DFT results

LAK on r2SCAN geometries run on low-density amorphous structure of InGaZnO₄ at 4.75 grams per cubic centimetre, O atom (bonded to 1 In, 1 Ga and 1 Zn at 1.86 to 2.21 Å), defect-free, quenched sample 6 (remark: such values missed their lab check; a learned potential made the glass) finished: C_Q (e²qQ/h) of ¹⁷O = 3.55 MHz